Computed values

Compound & Symmetry & Theory & Density of states within about 0.2 eV of the Fermi level [states/eV per atom] & Mean Fermi velocity [10⁵ m/s] & Largest spin moment on one atom [μB] & Magnetocrystalline anisotropy (positive for an easy axis) [meV/atom] & Magnetocrystalline anisotropy per volume (positive for an easy axis) [MJ/m³] & Orbital moment of the most magnetic element [μB] \\
\hline
TiMnFe2 & P4/mmm & GGA-PBEsol & 1.023 & 2.180 & 2.288 & -0.011 & -0.156 & 0.023 \\